We ran r2SCAN+SOC on a neutral vacancy on the Al sublattice (V_Al) in AlNbCN (P3m1) (vs. pure elements, 36 atoms/cell) and found that its formation energy is 2.13 eV.
We ran PBEsol on a neutral Si antisite on the Mg site (Si_Mg) in Mg6SiO8 (Fm-3m) (vs. pure elements, 60 atoms/cell) and found that its formation energy is 5.47 eV.